Calculated properties

At the DFT (PBEsol) level, CsF6KSi (F-43m, cubic) (ε_[110] = +0.75%, uniaxial) shows an E(ε) − E(0) of -0.030 meV per atom and a uniaxial tensile stress (negative in compression) of 0.122 GPa. According to PET-MAD-S 1.6 (machine-learned potential), T-CuLa2O4 (I4/mmm, tetragonal) (+2.4% equibiaxial strain in (110)) has an E(ε) − E(0) of 11.18 meV per atom and an average in-plane stress (σ_xx + σ_yy)/2 (tensile > 0) of 5.395 GPa.